Simulation summary

When rock salt ZnS with Mg on 50% of the cation sites (stress-free, one quasi-random Zn24Mg24S48 cell) is calculated with r²SCAN+rVV10, the average AIM (Bader) charge of Zn is 1.06 e, the average AIM (Bader) charge of Mg is 1.71 e and the average AIM (Bader) charge of S is -1.38 e.
When NaCl-type ZnO with 4.17% Na and 4.17% B substitution on the cation sublattice (zero stress, one Zn₄₄Na₂B₂O₄₈ special quasirandom structure (SQS)) is calculated with r²SCAN+rVV10, the average AIM (Bader) charge of Zn is 1.33 e, the average AIM (Bader) charge of B is 2.41 e, the average AIM (Bader) charge of Na is 0.85 e and the average AIM (Bader) charge of O is -1.35 e.
When Zn-doped polar orthorhombic ZrO₂ (Pca2₁) with Zn on 3.12% of cation sites and charge-compensating vacancies on 1.56% of O sites (in-plane cell vectors of the polar phase's (111) plane scaled by 0% biaxial strain, own orientation of lowest energy, one special quasi-random Zr₃₁ZnO₆₃ cell) is calculated with r²SCAN+rVV10, the average AIM (Bader) charge of Zn is 1.36 e, the average AIM (Bader) charge of Zr is 2.69 e and the average AIM (Bader) charge of O is -1.34 e.
We ran r²SCAN+rVV10 on the zinc blende polymorph of ZnO with an anion-site Se fraction of 4.17% (Zn₄₈O₄₆Se₂ supercell, cell shape and volume relaxed to zero stress) and found that its average AIM (Bader) charge of Zn is 1.26 e, its average AIM (Bader) charge of O is -1.28 e and its average AIM (Bader) charge of Se is -0.87 e.